With r2SCAN, we obtain for a neutral In-on-Mg antisite (next to 12 Mg) in Mg7In (C2/m) (32-atom cell) an average DOS within approximately ±0.4 eV of the Fermi level of 0.388 states/eV per atom.
With r2SCAN, we obtain for O$_\text{N}$ in Zr$_4$BN$_2$ (Cmcm) (1 in 12) an average DOS within approximately ±0.4 eV of the Fermi level of 0.380 states/eV per atom.
With AM05, we obtain for Sc$_4$Pt$_2$Zn (R$\bar{3}$m) an average DOS within approximately ±0.4 eV of the Fermi level of 0.760 states/eV per atom.
Calculations on Ba$_2$LaAu (P4mm) with AM05 yield an average DOS within approximately ±0.4 eV of the Fermi level of 1.195 states/eV per atom.
With rVV10, we obtain for Au$_\text{Si}$ in Nb$_3$Si$_2$ (P4/mbm) (1 in 12) an average DOS within approximately ±0.4 eV of the Fermi level of 0.526 states/eV per atom.
With LDA, we obtain for Fe$_2$Al$_3$ (I4/mmm) an average DOS within approximately ±0.4 eV of the Fermi level of 0.946 states/eV per atom and a largest local spin magnetic moment μ$_{spin}$ of 0.000 μ_B.
With r2SCAN+SOC, we obtain for La$_\text{Ti}$ in B2 TiRu (12.5% La) an average DOS within approximately ±0.4 eV of the Fermi level of 0.377 states/eV per atom.
Calculations on Ti$_\text{Hf}$ in HfSb (P2$_1$3) (1 in 16) with PBEsol yield an average DOS within approximately ±0.4 eV of the Fermi level of 0.424 states/eV per atom.